Calculated properties

We ran r2SCAN meta-GGA on La2MnNi3As4 (P-4m2) and found that its free-carrier plasma frequency is 2.44 eV, its square root of the mean-square Fermi velocity is 3.29 ×10⁵ m/s, its product of electrical resistivity ρ and carrier mean free path λ is 31.0 ×10⁻¹⁶ Ω m², its ωp,min is 1.73 eV, its maximum plasma frequency is 2.73 eV and its ρλ product along the best axis is 26.3 ×10⁻¹⁶ Ω m².
When Nd5Sb3 (P6_3/mcm) is calculated with r²SCAN+rVV10, the free-carrier plasma frequency is 2.78 eV, the square root of the mean-square Fermi velocity is 3.27 ×10⁵ m/s, the product of electrical resistivity ρ and carrier mean free path λ is 22.4 ×10⁻¹⁶ Ω m², the ωp,min is 2.12 eV, the maximum plasma frequency is 3.77 eV and the ρλ product along the best axis is 12.9 ×10⁻¹⁶ Ω m².
We ran r2SCAN meta-GGA on Ca2Mg2NiAs3 (P63/mmc) and found that its free-carrier plasma frequency is 2.33 eV, its square root of the mean-square Fermi velocity is 3.76 ×10⁵ m/s, its product of electrical resistivity ρ and carrier mean free path λ is 40.9 ×10⁻¹⁶ Ω m², its ωp,min is 0.27 eV, its maximum plasma frequency is 2.85 eV and its ρλ product along the best axis is 27.5 ×10⁻¹⁶ Ω m².
We ran r2SCAN meta-GGA on Ca3Ta3WN8 (R-3m) and found that its free-carrier plasma frequency is 3.90 eV, its square root of the mean-square Fermi velocity is 4.35 ×10⁵ m/s, its product of electrical resistivity ρ and carrier mean free path λ is 15.2 ×10⁻¹⁶ Ω m², its ωp,min is 2.62 eV, its maximum plasma frequency is 4.40 eV and its ρλ product along the best axis is 12.1 ×10⁻¹⁶ Ω m².
We ran r2SCAN meta-GGA on Mg15Ga (P-6m2) and found that its free-carrier plasma frequency is 5.70 eV, its square root of the mean-square Fermi velocity is 8.72 ×10⁵ m/s, its product of electrical resistivity ρ and carrier mean free path λ is 14.0 ×10⁻¹⁶ Ω m², its ωp,min is 5.69 eV, its maximum plasma frequency is 5.70 eV and its ρλ product along the best axis is 13.9 ×10⁻¹⁶ Ω m².
When CaZnGa4 (Cmcm) is calculated with r2SCAN meta-GGA, the free-carrier plasma frequency is 5.29 eV, the square root of the mean-square Fermi velocity is 8.30 ×10⁵ m/s, the product of electrical resistivity ρ and carrier mean free path λ is 15.7 ×10⁻¹⁶ Ω m², the ωp,min is 4.73 eV, the maximum plasma frequency is 5.96 eV and the ρλ product along the best axis is 13.2 ×10⁻¹⁶ Ω m².
We ran r2SCAN meta-GGA on Mg2Zr2NiPtZn2 (P-4m2) and found that its free-carrier plasma frequency is 3.13 eV, its square root of the mean-square Fermi velocity is 3.53 ×10⁵ m/s, its product of electrical resistivity ρ and carrier mean free path λ is 20.0 ×10⁻¹⁶ Ω m², its ωp,min is 3.13 eV, its maximum plasma frequency is 3.14 eV and its ρλ product along the best axis is 19.1 ×10⁻¹⁶ Ω m².
When CaMg2Ga4 (C2/c) is calculated with r2SCAN meta-GGA, the free-carrier plasma frequency is 3.93 eV, the square root of the mean-square Fermi velocity is 6.23 ×10⁵ m/s, the product of electrical resistivity ρ and carrier mean free path λ is 21.7 ×10⁻¹⁶ Ω m², the ωp,min is 3.20 eV, the maximum plasma frequency is 4.65 eV and the ρλ product along the best axis is 17.1 ×10⁻¹⁶ Ω m².